Formula	Space group	System	Theory	Lowest optical-branch frequency at the BZ center (negative for an imaginary mode) [cm-1]
tetragonal WFe₂Ni	P4/mmm	P = 2.5 GPa	SOGGA	165.1